Computed values

oxygen vacancy (V_O) in amorphous indium gallium oxide with In:Ga = 2:1, realization no. 1 of the 180-atom cell by DFT-HSE06 (remark: a learned potential made the glass; not checked against measurements; the RPA puts such levels lower in energy) → depth of the thermodynamic transition level ε(+2/0) below the CBM, using the most stable site for each charge -0.51 eV
atomic neon (one atom) on free-standing pristine ML 1H-WS2 by RPBE-D3(0) on r2SCAN+rVV10 geometries (remark: r2SCAN+rVV10 missed its lab check on the few such cases measured) → ΔE_ads in the physisorption well (negative when bound) -0.053 eV, energy in the potential well inside the pore with respect to the isolated gas species 9.39 eV
the aqueous cleavage of the Si-O bond of Si(OH)3-OH by H3PO4, 3 further explicit waters, etchant at 1 mol/L, associative path by DLPNO-CCSD(T)/CBS//B3LYP-D4 plus ωB97M-V/SMD solvation (remark: this method missed its lab check) → G_rel of the reactant complex (RC) at 25 °C, with the infinitely separated reactants set to zero 18.9 kJ mol⁻¹, free energy of the Si–O bond-forming transition state TS1 relative to the isolated reactants at 25 °C 61.0 kJ mol⁻¹, G(first intermediate, adduct) − G(separated reactants) at 25 °C 59.0 kJ mol⁻¹, ΔG of TS2 vs. separated reactants (H transfer, 25 °C) 68.3 kJ mol⁻¹, G_rel of intermediate 2 (adduct, 25 °C, reference: reactants at infinite separation) 46.0 kJ mol⁻¹, Gibbs free energy change from the isolated reactants to transition state 3 (silicon–oxygen bond scission) at 25 °C 49.3 kJ mol⁻¹
the gas-phase reaction MoF6 + cyclo[NHSiH2NHSiH2] → Mo(NHSiH2NHSiH2F)F5, second reactant: a molecular model of a silazane ring of two Si; surface modeled: silicon nitride by r2SCAN-D4//ωB97X-D3(BJ) (remark: not checked against measurements; a structure keeps a stray imaginary mode) → activation enthalpy at 298 K relative to the separated reactants on the singlet surface -17.9 kJ mol⁻¹
a-InZnO (In:Zn = 1:3), O atom (bonded to 4 Zn; 3.54 Å from the defect) at an O vacancy (charge 0; the missing O was bonded to 1 In and 3 Zn; nearest metals Zn at 1.8 Å, Zn at 1.8 Å, Zn at 1.8 Å, In at 2.2 Å and Zn at 3.1 Å) by LAK on r2SCAN geometries (remark: such values missed their lab check; a learned potential made the glass; includes a lasting rearrangement of the glass) → ¹⁷O quadrupole coupling constant (C_Q) 2.03 MHz
F-covered monoclinic HfO2(-111), 18.3 F atoms/nm², ligand transfer F* + BCl3 → Cl* + BFCl2, which hands Cl to a top Hf atom (originally bonded to 5 F and 3 O; already with 2 Cl in place of as many F; already 2.8 Å from its original site), periodic surface cell, 1.31 nm² in area by rev-vdW-DF2//r2SCAN+rVV10 (remark: r2SCAN+rVV10 missed its lab check on barriers; a higher saddle may lie on the way; other bonds change too; the saddle covers only part of the step; the starting surface has a lower form; the surface is metastable, as it has a lower form) → reverse barrier height referenced to the adsorbed products 0.70 eV
gaseous NbO(NH2)2⁻, singlet, anion of: diamidooxoniobium by ωB97M-V//ωB97X-D3(BJ) → singlet–triplet splitting ΔEST (triplet minus singlet, no ZPE) 0.39 eV
cubic AlCo (Pm-3m), O at a vacancy trap on the Co sublattice by PBEsol on rescaled r2SCAN geometries (remark: not checked against measurements; run without spin, though r2SCAN would give the crystal moments) → base-10 logarithm of the number of vacancies per host atom needed to bind half of the oxygen atoms at 100 °C -26.1, base-10 logarithm of the number of vacancies per host atom needed to bind half of the oxygen atoms at 400 °C -14.6, base-10 logarithm of the number of vacancies per host atom needed to bind half of the oxygen atoms at 800 °C -9.2
an isolated pair of neutral Kr and Hg atoms, lowest electronic state found, positive if the Hg end is positive by scalar-relativistic r2SCAN → net electric dipole at a pair distance of 0.8 Å -3.92 D, net electric dipole at a pair distance of 0.9 Å -3.07 D, net electric dipole at a pair distance of 1 Å -3.04 D, net electric dipole at a pair distance of 1.1 Å -3.21 D, net electric dipole at a pair distance of 1.2 Å -3.45 D, net electric dipole at a pair distance of 1.3 Å -3.70 D
Σ83 (735)[11-2] symmetric tilt grain boundary in bcc W by RPBE (remark: not checked against measurements) → work of separation 4.34 J/m^2
amorphous indium zinc oxide (In:Zn = 2:1) with self-trapped holes forming a peroxide defect of charge +2, on atoms within a few Å of an O site at the top of the valence band, originally bonded to Zn at 1.89 Å, In at 2.05 Å, Zn at 2.10 Å, In at 2.19 Å by HISS (remark: a learned potential made the glass; not checked against measurements, and a related check on crystals missed; one site in one model; includes a lasting rearrangement of the glass) → (+2/0) transition level below the conduction band 1.69 eV, (+2/0) transition level above the valence band 1.18 eV
a-SiCN:H with 21 at.% H (modeled as Si46N32C26H28), reaction Si-N + NH3 → Si-NH2 + H-N of one molecule with one Si-N bond, single representative site, d(Si–N) = 1.81 Å, attacked Si coordination: 3 N + 1 C, leaving N coordination: 3 Si, ∠Si–N–Si = 113° and 121° to the breaking bond by PBE0-D3(BJ) on r2SCAN+rVV10 geometries (remark: the same calculation in r2SCAN+rVV10 missed its lab check on reaction energies; the glass is a bond-switching model; other bonds change too; this glass's gap and easiest reactions may be those of defects) → overall reaction energy from the free gas molecule and guest-free glass to the product (negative if downhill) 1.49 eV
gas-phase reaction Ti(MeCp)(OtBu)3 → Ti(MeCp)(OtBu)2 + OtBu by a collision-limit estimate on r2SCAN-D4//PBE0-D3(BJ) (remark: not checked against measurements) → log10 k∞ (s⁻¹), upper bound, 200 °C -19.2, log10 k∞ (s⁻¹), upper bound, 300 °C -12.1, log10 k∞ (s⁻¹), upper bound, 400 °C -7.2
clean Ge(100)-p(2×2) with buckled dimers, reaction BCl3 → BCl2* + Cl*, supercell area 1.28 nm², p_gas = 10 Pa by transition-state theory on r2SCAN+rVV10 (remark: this method missed its lab check on sticking probabilities; a by-product's leaving isn't counted; a lower path may exist; no saddle was found; the adsorbed molecule has a nearly broken bond; the product can fall back, so it assumes a further step that takes 1 s) → log10 of the net rate per site in s⁻¹ at 150 °C, for this reaction in the absence of competing ones 3.1, log10 of the net rate per site in s⁻¹ at 250 °C, for this reaction in the absence of competing ones 0.3, log10 of the net rate per site in s⁻¹ at 350 °C, for this reaction in the absence of competing ones -1.6, log10 of the net rate per site in s⁻¹ at 450 °C, for this reaction in the absence of competing ones -3.0
dehydrated surface of amorphous SiO2 bearing strained, exposed Si centers and 1.4 free OH groups per square nanometer, MoO2Cl2 adsorbed on a full inhibitor layer of (dimethylamino)trimethylsilane (bound by SiMe3(NMe2) → SiC3H9* + C2H6N*; 0.7 per nm²), 1.45 nm² of surface per supercell by rev-vdW-DF2//r2SCAN+rVV10 (remark: not checked against measurements; one patch of a glass that a learned potential made; the slab has a lower form) → molecular adsorption energy, E(surface + molecule) − E(surface) − E(molecule) -0.75 eV
aqueous reaction H2O + [BF(OH)2(OSiH3)]⁻ → [BF(OH)3]⁻ + SiH3(OH), undissociated solutes at 1 mol L⁻¹ in pure water, no explicit solvent molecules by PBE0-D3(BJ)/SMD//B3LYP-D4 (remark: checked against only a few measurements) → Gibbs free energy change for the reaction at 25 °C 5.8 kJ mol⁻¹
Co interstitial in a-Al2O3, charge state +2, averaged over the lowest-energy site in each cell by DFT-r2SCAN (remark: this method missed its lab check; a learned potential made the glass) → minimum interatomic distance to Co 1.94 Å
SiCl3(ads) → SiCl2(ads) + Cl(ads) on Ni-terminated δ-Ni2Si(100) (axes b < a < c) by harmonic transition-state theory on rev-vdW-DF2 (remark: this method missed its lab check on barriers) → log10 of the forward rate constant in s⁻¹ at 200 °C 10.3, log10 of the forward rate constant in s⁻¹ at 300 °C 10.7, log10 of the forward rate constant in s⁻¹ at 400 °C 10.9, log10 of the backward rate constant in site⁻¹ s⁻¹ at 300 °C and unit coverages 8.7
gaseous SnMe3(OAc)⁻, doublet, rearranged, anion of: (acetato)trimethyltin by ωB97X-D3(BJ) (remark: the ion is at best metastable) → zero-point energy correction 4.247 eV
the aqueous cleavage of the Si-N bond of SiH2(NH2)-NHSiH3 (a cluster model of hydrogen-rich nitride or polysilazane) by water (helped by H3PO4), 3 further explicit waters, etchant at 1 mol/L, associative path by PBE0-D3(BJ)/SMD//B3LYP-D4 (remark: this method missed its lab check; in ωB97M-V/SMD it lies below a neighboring minimum, so is no barrier from that side) → relative Gibbs energy of TS4 (hydrogen transfer, 25 °C, separated reactants taken as zero) -32.8 kJ mol⁻¹
tetragonal (P42/nmc) ZrO2:Ca with Ca at a cation-site fraction of 6.25% and compensating V_O at an O-site fraction of 3.12%, polar-phase (001) in-plane lattice, ε∥ = -2%, this phase in its lowest-energy epitaxial orientation, single quasirandom Zr30Ca2O62 supercell by DFT-r2SCAN (remark: not checked against measurements) → average ion-clamped dielectric constant ε∞ 4.93
amorphous form of AlF3, reaction Al(C2H5)* + 2 F* → Al vacancy + AlF2(C2H5)(g) at a top Al atom (originally bonded to 5 F), periodic surface cell, 1.39 nm² in area by HSE06-D3(BJ)//r2SCAN+rVV10 (remark: not checked against measurements; one site of one small amorphous model) → desorption energy of the volatile etch product 3.82 eV
Si, pair made of Cu at an interstitial site and a Zn substitutional (Cu_i–Zn_Si), charge 0, spin 1/2, about Cs symmetry, nucleus: Zn with 4 Si at 2.27 to 2.55 Å and 1 Cu at 2.32 Å, part of the defect, 2.55 Å from the atom with the most spin by DD-PBE0 on HSE06 geometries (remark: the isotropic part lacks core polarization) → isotropic hyperfine coupling constant of ⁶⁷Zn -4.25 MHz, ⁶⁷Zn dipolar hyperfine coupling T (A∥ = a_iso + 2T) 6.31 MHz
amorphous-phase Ga2O3, Ga atom (bonded to 5 O; to 4 O without the defect; 3.81 Å from the defect) at an O vacancy holding one H (charge -1; as H on metal; the missing O was bonded to 3 Ga; nearest metals Ga at 1.7 Å, Ga at 1.9 Å, Ga at 2.3 Å, Ga at 3.4 Å and Ga at 3.6 Å) by LAK on r2SCAN geometries (remark: such values missed their lab check; a learned potential made the glass; metals trap two of the electrons, and in HSE06 such forms are almost never as stable as charge +1) → C_Q(⁷¹Ga) 10.3 MHz
the gas-phase dissociative ionization e⁻ + HfH(vinyl)3 → HfH(vinyl)2 + C2H3⁺ + 2 e⁻ by PBE0-D3(BJ)//ωB97X-D3(BJ) (remark: not checked against measurements) → 0 K thermochemical limit for the reaction 12.38 eV
Mo (110), bare, reaction MoO2Cl2 → MoOCl2* + O* at a full inhibitor layer of HCOOH (bound by HCOOH → CHO2* + ½ H2; 7.2 per nm²), supercell area 1.54 nm², p_gas = 10 Pa by transition-state theory on r2SCAN+rVV10 (remark: not checked against measurements; from a constrained structure, not a true saddle; the adsorbed precursor is ionized, so this holds only at about one per cell; with estimated vibrations) → Arrhenius activation energy of the reaction from the adsorbed state at 400 °C 0.30 eV, log10 A (s⁻¹), reaction from the adsorbed state, 400 °C 11.5, log k (base 10, k in s⁻¹) for the surface reaction from the adsorbed state at 400 °C 9.2, log₁₀ of the forward reaction rate per surface site (s⁻¹) at 400 °C, back reaction ignored 1.5
3-atom tungsten cluster supported on monolayer SnS2 in the 1T phase, most stable isomer identified, with any surface reaction by r2SCAN+rVV10 (remark: it reacts with the surface, and a lower structure may well be missing) → minimum W-W interatomic distance in the cluster 2.64 Å, min. distance to a surface sulfur atom 2.25 Å, cluster net charge from Bader analysis 3.84 e, cluster-projected net spin moment, Hirshfeld scheme 0.0 μ_B, adhesion energy relative to the free cluster frozen in its supported geometry (positive = bound) 15.83 eV
PtTl2 (I4/mcm), r2SCAN structure by HSE06 + Boltzmann transport with a constant mean free path (remark: not checked against measurements) → orbital magnetoresistance with the field perpendicular to the current (three-axis average, field × mean free path = 100 T nm) 3.0 %, orbital magnetoresistance with the field perpendicular to the current (three-axis average, field × mean free path = 1000 T nm) 74 %, orbital magnetoresistance with field parallel to current (average of three axes, B times mean free path = 100 T nm) 1.7 %, orbital magnetoresistance with field parallel to current (average of three axes, B times mean free path = 1000 T nm) 24 %
GeF3-OSiH3 + HF2⁻ reaction (aqueous, Ge-O cleavage, SiGe oxide cluster model), with 3 extra explicit water molecules and 1 M etchant, via an associative route by ωB97M-V/C-PCM//B3LYP-D4 (remark: this method missed its lab check) → G_rel of the reactant complex (RC) at 25 °C, with the infinitely separated reactants set to zero 40.1 kJ mol⁻¹, G(first intermediate, adduct) − G(separated reactants) at 25 °C -54.2 kJ mol⁻¹, Gibbs free energy of TS2 (Ge–F bond formation with H transfer) relative to the separated reactants at 25 °C -47.7 kJ mol⁻¹, G_rel of intermediate 2 (adduct, 25 °C, reference: reactants at infinite separation) -81.3 kJ mol⁻¹, ΔG(INT3, adduct) vs. separated reactants at 25 °C -92.0 kJ mol⁻¹, Gibbs free energy of the fourth transition state (Ge-O bond cleavage) relative to the separated reactants at 25 °C -46.6 kJ mol⁻¹
Mg–Mg pair (neutral atoms, isolated), lowest-energy state found, classical scattering from the repulsive branch, as a function of c.m. collision energy by scalar-relativistic ωB97M-V (remark: not checked against measurements) → σMT(E = 100 eV) 2.41 Å², σMT(E = 300 eV) 1.33 Å², σMT(E = 1000 eV) 0.534 Å², σMT(E = 3000 eV) 0.212 Å²
a-InGaO (In:Ga = 1:1), H atom (neighbours In at 1.91 Å (which has 5 O), In at 2.13 Å (5 O), In at 2.44 Å (5 O); nearest O at 2.61 and 2.68 Å) at an O vacancy holding one H (charge +1; as H on metal; the missing O was bonded to 4 In; nearest metals In at 2.2 Å, In at 2.3 Å, In at 2.4 Å, In at 2.5 Å and In at 3.7 Å) by DFT-r2SCAN (remark: such values missed their lab check, which had only other elements; a learned potential made the glass) → ²H quadrupolar coupling constant (C_Q) 0.044 MHz, quadrupole asymmetry parameter η 0.36
Al vacancy on Al/Cu-terminated D513 Cu2Al3(10-10), bulk-terminated, minimum-surface-energy termination by r2SCAN + transition-state theory with r2SCAN vibrations (remark: this method missed its lab check on pure metals' adatoms; its lowest form is Cu vacancy plus Cu on Al's site; a lower form of the defect may exist; this ideal face wouldn't be stable in equilibrium) → base-10 logarithm of the defect diffusion coefficient (cm²/s) parallel to [010] at 300 °C -12.7, lg(δD) for surface mass transport parallel to [010], δD in cm³/s, T = 100 °C, stoichiometric crystal -32.4, lg(δD) for surface mass transport parallel to [010], δD in cm³/s, T = 300 °C, stoichiometric crystal -24.4, lg(δD) for surface mass transport parallel to [010], δD in cm³/s, T = 400 °C, stoichiometric crystal -22.2